DFT results

formula, symmetry, system, theory, remark, surface energy σ [J m⁻²]
GaMo2N (10-11) surface, P63/mmc, -, DFT-PBEsol, -, 1.54
Be3ZnLiAsTe3 (11-20) surface, P3m1, -, DFT-r2SCAN, -, 0.42
Ba2Ca2LaFe5O13, Ima2, (100) surface, r2SCAN+U, may be polar, 1.33
WNb3B4 (113) surface, Amm2, -, DFT-r2SCAN, -, 3.32
Al19Pt8Y3 (10-12) surface, P63/mmc, -, DFT-r2SCAN, -, 1.63
NbNaSeS (10-13) surface, P63mc, -, r2SCAN+rVV10, may be polar, 1.17
Al3CoO6 (01-12) surface, R3, no spin, DFT-r2SCAN, -, 1.92
Pd3Ti (10-13) surface, P63/mmc, -, DFT (LDA), -, 2.23
LiCa3ZnP3O12 (111) surface, Cc, -, DFT-r2SCAN, -, 0.74
La2SrO4 (001) surface, Pnma, -, DFT-r2SCAN, -, 0.68
Pt2NiHf3 (001) surface, Pnma, no spin, DFT-r2SCAN, -, 1.86
Hf3MgO (211) surface, Pm-3m, -, r2SCAN+rVV10, -, 1.87
KSbO3-type Ir3La3O11 (110) surface, -, -, DFT-r2SCAN, -, 1.34
AcRu2Ge2, Fddd, (110) surface, DFT-r2SCAN, -, 1.34
Mg3Si2Te6 (0001) surface, P-31c, -, DFT-r2SCAN, -, 0.29
ordered Ba1.5Sr0.5C3 (110) surface, Pm, -, r2SCAN+rVV10, -, 0.62